First-principles data

Compound; Space group; System; Theory; Remark; Elastic Debye temperature [K]
InGa3P2As2; R3m; at 8 GPa; GGA-PBEsol; -; 338.1
KInSe2; R-3m; -; r²SCAN; -; 235.7
scandium manganese germanide ScMnGe; Pnma; -; SevenNet-l3i5 (machine-learned potential); not the ground state; 318.2
ZnAl₄As₄Se; R3m; -; r²SCAN; -; 376.2
neptunium nitride NpN; P6₃/mmc; -; r²SCAN; doubtful; 240.3
Sc-Ag compound ScAg₅; C2/m; -; r²SCAN; -; 233.1
barium oxide Ba₃O; Cmme; -; HSE; -; 111.0
MgAg2HfSe4; I-4; -; BEEF-vdW; -; 152.3